First-principles data

[PET-OMat-S (machine-learned potential)] Sc5Al3N8 (scandium aluminum nitride) in Cmm2, neutral Al vacancy (site 1 of 2), 32-atom supercell, referenced to the pure elements: E_form = 7.6 eV
[DFT-r2SCAN] NiSi2 (nickel silicide) in Fm-3m, (111) facet, t_film = 15.7 Å: vacuum work function = 4.7 eV; vs measured: NiSi2 (Fm-3m): work function = 5.03 eV